When trigonal Nb3SnS5Se3 in P3m1, trigonal (at 2 GPa) is calculated with r2SCAN+rVV10, the density of states within about 0.4 eV of the Fermi energy is 0.475 states/eV per atom.

We ran DFT-r2SCAN on RuRh4Ni in Amm2 and found that its total magnetic moment per atom is 0.2 μ_B/atom.

We ran mBJ on cubic CuCr4AlSe8 in F-43m, cubic (+2% axial strain in the [110] direction) and found that its total magnetic moment per atom is 0.9 μ_B/atom.

When cubic Pb2ZrTaO6 in Fm-3m, cubic is calculated with HSEsol+SOC, the density of states within about 0.2 eV of the Fermi energy is 0.442 states/eV per atom.

We ran DFT-PBEsol on NaLi5O6 in R32 and found that its E_form is -1.3 eV/atom.

We ran DFT-r2SCAN on monoclinic SrMgAg2Au3 in C2, monoclinic and found that its elastic-constant Debye temperature T_D is 190.1 K.

We ran SevenNet-0 (machine-learned potential) on tetragonal FeNiPt6 in I4/mmm, tetragonal and found that its C44 is 74.55 GPa, its Poisson's ratio ν_H in the Hill approximation is 0.331, its speed of sound (longitudinal, polycrystalline) is 3.579 km s⁻¹, its v_t (polycrystal) is 1.801 km s⁻¹ and its elastic-constant Debye temperature T_D is 246.5 K.

We ran DFT-PBEsol on Ba2V2O5 in P4/mmm and found that its computed energy band gap is 0.0 eV.

We ran PET-MAD-S 1.6 (machine-learned potential) on cubic TlVN2 in Fd-3m, cubic and found that its bulk modulus is 110 GPa.

We ran vdW-DF2 on Zr6CN5 in C2/m (-2% uniaxial strain along [010]) and found that its mean atomic volume is 13 Å³ per atom.

When CrRhPd6 in P4/mmm is calculated with MACE-MPA-0 (machine-learned potential), the C44 is 93.53 GPa, the Poisson's ratio ν_H in the Hill approximation is 0.314, the speed of sound (longitudinal, polycrystalline) is 4.714 km s⁻¹, the v_t (polycrystal) is 2.456 km s⁻¹ and the elastic-constant Debye temperature T_D is 330.9 K.

When Zr2AgGa3 in R-3m is calculated with DFT-PBEsol, the E_form is -0.5 eV/atom.

When tetragonal CaP2O4 in I4/mmm, tetragonal is calculated with DSH, the computed smallest direct gap is 2.369 eV.

We ran DFT-PBEsol on tetragonal Ca2Au4GaGe3 in P-4m2, tetragonal (+1% axial strain in the [001] direction) and found that its mean atomic volume is 20 Å³ per atom.

We ran SCAN0 on monoclinic Na2CN2 in C2/m, monoclinic (ε_biax = +1% in the (001) plane) (remark: doubtful: the differences between the cells may be largely numerical noise or rounding) and found that its computed energy band gap is 5.1 eV.

When tetragonal Pb2AlTaO6 in P4/mmm, tetragonal (P4/mmm-type order, 33% pairs of dissimilar atoms) is calculated with LDA (VWN) (remark: doubtful: it includes the strain energy of another functional's geometry), the energy relative to the ordered Fm-3m structure is 11.27 meV atom⁻¹.

When tetragonal Ta8Ru3Zn in P4/mmm, tetragonal is calculated with r2SCAN+SOC, the density of states within about 0.4 eV of the Fermi energy is 0.719 states/eV per atom.

We ran PET-OMAD-S (machine-learned potential) on rhombohedral LiVSe2 in R3m, rhombohedral (remark: without LO-TO splitting) and found that its highest Γ-point phonon frequency is 365 cm^-1.

We ran DFT-r2SCAN on monoclinic Au2Te2Se in C2/m, monoclinic and found that its mean nearest-neighbour (NN) spacing is 2.797 Å, its unit cell dimension a is 7.077 Å, its cell length b is 4.076 Å, its β angle of the conventional unit cell is 105.8 degrees and its average distance from the Au site to its 6 nearest neighbors is 2.806 Å.

We ran DFT-PBEsol on tetragonal B2GaAl2N5 in I-4m2, tetragonal and found that its hole effective mass m_h* harmonically averaged over directions is 1.035 mₑ.

When tetragonal ordered Mg0.4Hg0.6S0.8Se0.2 in I-4m2, tetragonal is calculated with DFT-r2SCAN, the computed energy band gap is 0.8 eV.

We ran DFT (LDA) on tetragonal Y2CoNi4Si3 in P-4m2, tetragonal (at 6 GPa) and found that its density of states within about 0.2 eV of the Fermi energy is 0.860 states/eV per atom, its near-E_F spin polarization is -19.90 % and its largest local magnetic moment (spin contribution) is 1.176 μB.

When rhombohedral CuGePSe in R3m, rhombohedral (ε_biax = -0.75% in the (10-10) plane) is calculated with r2SCAN-L, the density of states within about 0.2 eV of the Fermi energy is 0.150 states/eV per atom.

When orthorhombic CBrN in Imm2, orthorhombic is calculated with HSE06+D3, the computed smallest direct gap is 6.604 eV and the hole effective mass m_h* harmonically averaged over directions is 1.572 mₑ.

When trigonal Ta2GeSeTe in P3m1, trigonal is calculated with r2SCAN+D3(BJ), the theoretical density is 9.590 g cm⁻³, the mean nearest-neighbour (NN) spacing is 2.621 Å, the unit cell dimension a is 3.684 Å, the length of lattice vector c is 9.446 Å and the average distance from the Ge site to its 6 nearest neighbors is 2.546 Å.

When Zr2Ti2MoC4 in Cm (-4.5% biaxial strain in the (001) plane) is calculated with DFT-r2SCAN, the mean atomic volume is 12 Å³ per atom.

When hexagonal LiEuBi in P63/mmc, hexagonal (using the LiBaBi cell parameters) is calculated with DFT-r2SCAN (remark: doubtful), the density of states within about 0.2 eV of the Fermi energy is 0.248 states/eV per atom.

When FeSi-type PtAl (-1.6% axial strain in the [001] direction) is calculated with DFT-HSE06, the mean atomic volume is 14 Å³ per atom.

We ran SevenNet-0 (machine-learned potential) on orthorhombic CrGa2As2 in Ibam, orthorhombic and found that its mean atomic volume is 17 Å³ per atom.

We ran DFT-r2SCAN on scheelite ZrGeO4 (ε_biax = -1% in the (001) plane) (remark: doubtful) and found that its hole effective mass m_h* harmonically averaged over directions is 1.502 mₑ.

When rhombohedral KTlI2 in R-3m, rhombohedral (at 8 GPa) is calculated with DFT-PBEsol, the hole effective mass m_h* harmonically averaged over directions is 0.482 mₑ.

When tetragonal ZrPt6Ag in P4/mmm, tetragonal (ε_biax = +1.2% in the (001) plane) is calculated with DFT-PBEsol, the density of states within about 0.2 eV of the Fermi energy is 0.878 states/eV per atom, the energy relative to the unstrained structure is 3.692 meV atom⁻¹ and the mean in-plane normal stress in the tension-positive convention is 3.095 GPa.